Computed values

triclinic C16H16Cl2N2O3 (P-1, no. 2) by r2SCAN+rVV10 -> density-of-states mass of conduction electrons 13 mₑ, effective density of states in the conduction band at 300 K 1.2e+21 cm^-3, energy of the next conduction band above the lowest one 0.00 eV, hole effective mass 24 mₑ, density of states effective mass of holes 9.2 mₑ, effective density of states for holes at T = 300 K 7e+20 cm^-3
NaCaPuBr6 (P-31c) by r2SCAN+rVV10 -> density-of-states mass of conduction electrons 19 mₑ, effective density of states in the conduction band at 300 K 2.2e+21 cm^-3, ΔE to next CB (same spin) 0.00 eV, absolute energy difference between the majority- and minority-spin conduction band edges 1.67 eV, density of states effective mass of holes 24 mₑ, effective density of states for holes at T = 300 K 2.9e+21 cm^-3
orthorhombic Ba4PHS2 (Imma, no. 74) by r2SCAN+rVV10 -> density-of-states mass of conduction electrons 0.79 mₑ, effective density of states in the conduction band at 300 K 1.8e+19 cm^-3, energy of the next conduction band above the lowest one 0.00 eV, hole effective mass 0.78 mₑ, density of states effective mass of holes 1.1 mₑ, effective density of states for holes at T = 300 K 2.8e+19 cm^-3
monoclinic BeLiKCl4 (P21/m, no. 11) by r2SCAN meta-GGA -> density-of-states mass of conduction electrons 0.46 mₑ, effective density of states in the conduction band at 300 K 7.9e+18 cm^-3, energy of the next conduction band above the lowest one 1.19 eV, hole effective mass 2.2 mₑ, density of states effective mass of holes 5.2 mₑ, effective density of states for holes at T = 300 K 3e+20 cm^-3
monoclinic Ta3GdO9 (P21/m, no. 11) by r2SCAN meta-GGA -> density-of-states mass of conduction electrons 1.3 mₑ, effective density of states in the conduction band at 300 K 3.5e+19 cm^-3, ΔE to next CB (same spin) 0.14 eV, hole effective mass 3.3 mₑ, density of states effective mass of holes 10 mₑ, effective density of states for holes at T = 300 K 8e+20 cm^-3
hexagonal BaRbSb (P63/mmc, no. 194) by r2SCAN+rVV10 -> density-of-states mass of conduction electrons 0.51 mₑ, effective density of states in the conduction band at 300 K 9.1e+18 cm^-3, energy of the next conduction band above the lowest one 0.28 eV, hole effective mass 0.23 mₑ, density of states effective mass of holes 0.25 mₑ, effective density of states for holes at T = 300 K 3.1e+18 cm^-3
monoclinic HgHF3 (P21/c, no. 14) by r2SCAN meta-GGA -> density-of-states mass of conduction electrons 0.44 mₑ, effective density of states in the conduction band at 300 K 7.4e+18 cm^-3, energy of the next conduction band above the lowest one 2.64 eV, hole effective mass 4.9 mₑ, density of states effective mass of holes 8.6 mₑ, effective density of states for holes at T = 300 K 6.4e+20 cm^-3
monoclinic SrNbP2O8 (C2/m, no. 12) by r2SCAN meta-GGA -> density-of-states mass of conduction electrons 4.7 mₑ, effective density of states in the conduction band at 300 K 2.5e+20 cm^-3, ΔE to next CB (same spin) 0.15 eV, hole effective mass 17 mₑ, density of states effective mass of holes 16 mₑ, effective density of states for holes at T = 300 K 1.7e+21 cm^-3
C4H14N2O10S2V (P-1) by r2SCAN+U+rVV10 -> density-of-states mass of conduction electrons 7.4 mₑ, effective density of states in the conduction band at 300 K 5e+20 cm^-3, ΔE to next CB (same spin) 0.00 eV, absolute energy difference between the majority- and minority-spin conduction band edges 0.72 eV, hole effective mass 11 mₑ, density of states effective mass of holes 8.0 mₑ
triclinic C16H11ClN2O4 (P-1, no. 2) by r2SCAN+rVV10 -> density-of-states mass of conduction electrons 15 mₑ, effective density of states in the conduction band at 300 K 1.4e+21 cm^-3, energy of the next conduction band above the lowest one 0.01 eV, hole effective mass 9.4 mₑ, density of states effective mass of holes 9.1 mₑ, effective density of states for holes at T = 300 K 6.9e+20 cm^-3
In2VBr4 (Pbam) by r2SCAN+U+rVV10 -> density-of-states mass of conduction electrons 0.40 mₑ, effective density of states in the conduction band at 300 K 6.3e+18 cm^-3, ΔE to next CB (same spin) 0.15 eV, absolute energy difference between the majority- and minority-spin conduction band edges 0.07 eV, hole effective mass 0.75 mₑ, density of states effective mass of holes 0.43 mₑ
monoclinic Bi3Ba4SbO12 (C2/m, no. 12) by r2SCAN meta-GGA -> density-of-states mass of conduction electrons 0.50 mₑ, effective density of states in the conduction band at 300 K 8.8e+18 cm^-3, energy of the next conduction band above the lowest one 2.46 eV, hole effective mass 0.76 mₑ, density of states effective mass of holes 3.3 mₑ, effective density of states for holes at T = 300 K 1.5e+20 cm^-3
trigonal PuAlAcO6 (P312, no. 149) by r2SCAN meta-GGA -> density-of-states mass of conduction electrons 14 mₑ, effective density of states in the conduction band at 300 K 1.3e+21 cm^-3, ΔE to next CB (same spin) 0.01 eV, absolute energy difference between the majority- and minority-spin conduction band edges 0.65 eV, hole effective mass 5.6 mₑ, density of states effective mass of holes 5.7 mₑ
monoclinic C8H15Cl3HgN2 (Cc, no. 9) by r2SCAN+rVV10 -> density-of-states mass of conduction electrons 2.8 mₑ, effective density of states in the conduction band at 300 K 1.2e+20 cm^-3, energy of the next conduction band above the lowest one 0.33 eV, hole effective mass 6.1 mₑ, density of states effective mass of holes 7.1 mₑ, effective density of states for holes at T = 300 K 4.7e+20 cm^-3
hexagonal C9H9BN6O3 (P63/m, no. 176) by r2SCAN+rVV10 -> density-of-states mass of conduction electrons 2.7 mₑ, effective density of states in the conduction band at 300 K 1.1e+20 cm^-3, energy of the next conduction band above the lowest one 0.06 eV, hole effective mass 3.9 mₑ, density of states effective mass of holes 4.4 mₑ, effective density of states for holes at T = 300 K 2.3e+20 cm^-3
rhombohedral ZrCaN2 (R-3m, no. 166) by r2SCAN meta-GGA -> density-of-states mass of conduction electrons 0.86 mₑ, effective density of states in the conduction band at 300 K 2e+19 cm^-3, energy of the next conduction band above the lowest one 4.22 eV, hole effective mass 0.52 mₑ, density of states effective mass of holes 0.89 mₑ, effective density of states for holes at T = 300 K 2.1e+19 cm^-3
monoclinic AcPr2K3S6 (C2/m, no. 12) by r2SCAN+rVV10 -> density-of-states mass of conduction electrons 1.3 mₑ, effective density of states in the conduction band at 300 K 3.6e+19 cm^-3, energy of the next conduction band above the lowest one 0.40 eV, hole effective mass 1.4 mₑ, density of states effective mass of holes 2.2 mₑ, effective density of states for holes at T = 300 K 8e+19 cm^-3
tetragonal Zn2SiO4 (I-42m, no. 121) by r2SCAN meta-GGA -> density-of-states mass of conduction electrons 0.37 mₑ, effective density of states in the conduction band at 300 K 5.7e+18 cm^-3, energy of the next conduction band above the lowest one 4.11 eV, hole effective mass 2.0 mₑ, density of states effective mass of holes 3.2 mₑ, effective density of states for holes at T = 300 K 1.4e+20 cm^-3
triclinic AgC2N2H4S (P-1, no. 2) by r2SCAN+rVV10 -> density-of-states mass of conduction electrons 2.3 mₑ, effective density of states in the conduction band at 300 K 8.8e+19 cm^-3, energy of the next conduction band above the lowest one 0.29 eV, hole effective mass 1.4 mₑ, density of states effective mass of holes 2.5 mₑ, effective density of states for holes at T = 300 K 9.9e+19 cm^-3
triclinic C10H16N4O2 (P-1, no. 2) by r2SCAN+rVV10 -> density-of-states mass of conduction electrons 14 mₑ, effective density of states in the conduction band at 300 K 1.3e+21 cm^-3, energy of the next conduction band above the lowest one 0.04 eV, hole effective mass 14 mₑ, density of states effective mass of holes 11 mₑ, effective density of states for holes at T = 300 K 9.2e+20 cm^-3
ThPuBr6 (R-3) by r2SCAN+rVV10 -> density-of-states mass of conduction electrons 8.8 mₑ, effective density of states in the conduction band at 300 K 6.5e+20 cm^-3, ΔE to next CB (same spin) 0.01 eV, absolute energy difference between the majority- and minority-spin conduction band edges 0.14 eV, hole effective mass 26 mₑ, density of states effective mass of holes 15 mₑ
orthorhombic C4H5NO2S2 (P212121, no. 19) by r2SCAN+rVV10 -> density-of-states mass of conduction electrons 10 mₑ, effective density of states in the conduction band at 300 K 8.3e+20 cm^-3, energy of the next conduction band above the lowest one 0.00 eV, hole effective mass 1.8 mₑ, density of states effective mass of holes 1.9 mₑ, effective density of states for holes at T = 300 K 6.5e+19 cm^-3
triclinic CuLi6B4O10 (P-1, no. 2) by r2SCAN meta-GGA -> density-of-states mass of conduction electrons 15 mₑ, effective density of states in the conduction band at 300 K 1.4e+21 cm^-3, ΔE to next CB (same spin) 2.61 eV, absolute energy difference between the majority- and minority-spin conduction band edges 2.59 eV, hole effective mass 11 mₑ, density of states effective mass of holes 8.3 mₑ
triclinic C19H14O3 (P-1, no. 2) by r2SCAN+rVV10 -> density-of-states mass of conduction electrons 4.1 mₑ, effective density of states in the conduction band at 300 K 2.1e+20 cm^-3, energy of the next conduction band above the lowest one 0.12 eV, hole effective mass 4.6 mₑ, density of states effective mass of holes 4.3 mₑ, effective density of states for holes at T = 300 K 2.2e+20 cm^-3